Computed values

When MoW$_2$GeC$_4$ [P3m1] (-1% (11$\bar{2}$0) biaxial strain) is calculated with DFT (PBEsol) (remark: without LO-TO splitting), the top zone-centre optical mode is 745 cm⁻¹.
We ran DFT (r2SCAN) on PbVZr [I4/mmm] (constrained to the ZrVSb lattice) (remark: without LO-TO splitting) and found that its top zone-centre optical mode is 280 cm⁻¹.
We ran PET-OMAD-S (machine-learned potential) on SnMgPb$_2$Te$_4$ [P2/m] (remark: without LO-TO splitting) and found that its top zone-centre optical mode is 166 cm⁻¹.
When InSiS3 [P-31m] (+1% biaxial strain in the (0001) plane, other dimensions held) is calculated with rVV10 (remark: without LO-TO splitting), the top zone-centre optical mode is 549 cm⁻¹.
We ran MACE-MPA-0 (machine-learned potential) on PbCd2Te3 [Imm2] (remark: without LO-TO splitting) and found that its top zone-centre optical mode is 123 cm⁻¹.
We ran SevenNet-l3i5 (machine-learned potential) on Mn$_2$SrNAs [Cmcm] (constrained to the CaMn$_2$NAs lattice) (remark: without LO-TO splitting) and found that its top zone-centre optical mode is 712 cm⁻¹.
When Ca2V2O7 [P-1] (+2% biaxial strain in the (001) plane, other dimensions held) is calculated with DFT (PBEsol) (remark: without LO-TO splitting), the top zone-centre optical mode is 907 cm⁻¹.
We ran HISS on ZnRa$_2$SeO$_6$ [Fm$\bar{3}$m] (remark: without LO-TO splitting) and found that its top zone-centre optical mode is 691 cm⁻¹.